Within CCSD(T)//ωB97X-D3(BJ), the dissociation of SbF2Cl into SbFCl and F in the gas phase (remark: not checked against measurements) is found to have a BDE at 0 K of 4.87 eV.